Calculated properties

DFT (r2SCAN) gives S in an interstitial position in polar orthorhombic hafnium dioxide [Pca21, No. 29] (in the lowest-lying minimum on its diffusion path) (remark: a rival form or path lies close; not checked against measurements) a lowest principal value of the elastic dipole (positive if it expands the crystal) (charge -2, Fermi level at the valence band top) of 15.0 eV, a middle principal value of the elastic dipole (positive if it expands the crystal) (charge -2, Fermi level at the valence band top) of 29.6 eV and a highest principal value of the elastic dipole (positive if it expands the crystal) (charge -2, Fermi level at the valence band top) of 35.3 eV.